Simulation summary

Formula & Space group & Case & Functional & Remark & Result & measured \\
\hline
ordered Sn$_{0.5}$Ge$_{0.5}$ & Pmma, orthorhombic & - & GGA-PBE & doubtful & DOS within ~0.2 eV of E$_{F}$ 0.114 states/eV per atom & - \\
Nb6TlIn & Pm-3 & - & PET-OMat-S (machine-learned potential) & - & frequency of the lowest Γ-point optical mode (negative values denote imaginary frequencies) 45.33 cm⁻¹ & - \\
Al1 As5 Ga6 Sb2 & Cm, monoclinic & - & GFN1-xTB (tight binding) & - & Debye characteristic temperature from elastic data 261.1 K & - \\
ordered AlSb$_{0.2}$As$_{0.8}$ & R3m, rhombohedral & - & HSE & - & computed lowest direct bandgap 1.572 eV & - \\
C1 Ge4 Si4 Sn1 & R3m, rhombohedral & at a pressure of 2 GPa & GGA-PBEsol & - & volume strain ε$_{V}$ -2.373 % & - \\
VO2 & Fm-3m & - & PET-OMat-S (machine-learned potential) & without LO-TO splitting & highest phonon wavenumber at q = 0 (without LO–TO splitting) 542 cm⁻¹ & VO2 (low-temperature phase, P21/c): highest zone-centre phonon = 710 cm⁻¹ (infrared-active, E perpendicular to a_m, infrared spectroscopy) \\
WSe3 & P4/ncc & - & r²SCAN & doubtful: it includes the strain energy of another functional's geometry & formation enthalpy -0.14 eV/atom & - \\
Ag1 Cl6 K4 Na1 & Cmmm, orthorhombic & - & HSE06@PBE & - & computed lowest direct bandgap 5.161 eV & - \\
NbSiP & P4/nmm & on the lattice of NbSiAs & r²SCAN & - & bulk modulus K 130 GPa & - \\
PtAg2Au3 & P4mm & - & EAM (force field) & - & polycrystalline shear modulus in the Voigt-Reuss-Hill approximation 32.61 GPa; Young's modulus E in the Hill approximation 90.77 GPa; C11 213.3 GPa; C12 101.2 GPa; C13 124.4 GPa; C33 148.7 GPa & - \\
Ag3 Sb1 Se3 & R3c, rhombohedral & - & PET-OMat-S+D3(BJ) (machine-learned potential) & - & atomic volume 23.0 A^3/atom & - \\
ordered W$_{0.5}$Mo$_{0.5}$Se$_{2}$ & P$\bar{6}$m2, hexagonal & -0.75% (0001) biaxial strain & GFN1-xTB (tight binding) & without LO-TO splitting & highest phonon wavenumber at q = 0 (without LO–TO splitting) 308 cm⁻¹ & - \\
Ba2 Fe1 O6 V1 & Pmm2, orthorhombic & - & MACE-MPA-0 (machine-learned potential) & without LO-TO splitting & highest phonon wavenumber at q = 0 (without LO–TO splitting) 718 cm⁻¹ & - \\
ordered Hf$_{0.5}$Ti$_{0.5}$WN$_{2}$O$_{2}$ & Cm, monoclinic & - & GGA-PBEsol & - & direction-averaged hole mass m$_{h}$ (harmonic mean) 1.779 m₀ & - \\
S1 Se1 Zr1 & - & 2D sheet, biaxial in-plane strain ε = +1.5% & WC & - & direction-averaged hole mass m$_{h}$ (harmonic mean) 0.201 m₀; strain energy 4.580 meV atom⁻¹; mean in-plane stress (σ$_{xx}$ + σ$_{yy}$)/2 (negative in compression) 1.235 N/m & - \\
ordered Ge$_{0.5}$Sn$_{0.5}$S$_{0.5}$Se$_{0.5}$ & P4/mmm, tetragonal & - & MACE-MPA-0 (machine-learned potential) & - & frequency of the lowest Γ-point optical mode (negative values denote imaginary frequencies) -141.4 cm⁻¹ & - \\